Simulation summary

Calculations on a neutral W vacancy (V_W) in TiWAl6 in P4/mmm, #123 (32-atom supercell, referenced to the pure elements) with DFT-PBE yield an energy of formation of 0.46 eV.
Calculations on a neutral C-on-N antisite (C_N) (site 2 of 3) in Zr6CN5 in P2/m, #10 (24-atom supercell, referenced to the pure elements) with DFT-PBEsol yield an energy of formation of 1.85 eV.
Calculations on a neutral Te vacancy (V_Te) (site 1 of 3) in Mo4S5Te3 in P3m1, #156 (36-atom supercell, referenced to the pure elements) with DFT-r2SCAN (remark: doubtful: it includes the strain energy of another functional's geometry) yield an energy of formation of 1.57 eV.
With MACE-MPA-0 (machine-learned potential), we obtain for a neutral P vacancy (V_P) in GaAlP2 in P-4m2, #115 (32-atom supercell, referenced to the pure elements) an energy of formation of 2.99 eV.
Calculations on a neutral Y vacancy in YSc2InN4 in I-4m2 (32-atom cell, from the pure elements) with PET-OMat-S (machine-learned potential) yield an energy of formation of 8.54 eV.
Calculations on a neutral O vacancy (V_O) (4-fold site) in baddeleyite-type HfO2 (supercell of 24 atoms, under oxygen-rich conditions) with DFT-PBEsol (remark: doubtful: it includes the strain energy of another functional's geometry) yield an energy of formation of 6.57 eV.
With DFT (LDA), we obtain for a neutral B interstitial in Na3BN2 in P21/c (24-atom cell, from the pure elements) (remark: doubtful: it includes the strain energy of another functional's geometry) an energy of formation of 2.61 eV.
Calculations on a neutral H interstitial in beta-Li3N in P63/mmc (24-atom cell, Li-rich) with DFT-PBEsol yield an energy of formation of 1.19 eV.